DFT results

* tetragonal Mn2B (I4/mcm, #140), at 2 GPa: DFT (PBEsol) D(E) averaged from about 0.2 eV below to about 0.2 eV above E_F 0.810 states/eV per atom
* tetragonal La2Y2In2O (I4/mmm, #139): r2SCAN meta-GGA D(E) averaged from about 0.2 eV below to about 0.2 eV above E_F 0.524 states/eV per atom, polycrystalline shear modulus in the Voigt-Reuss-Hill approximation 37.43 GPa, isotropic Young's modulus in the Voigt–Reuss–Hill (VRH) scheme 93.47 GPa, elastic constant C11 121.4 GPa, elastic constant C12 47.20 GPa, elastic constant C13 31.32 GPa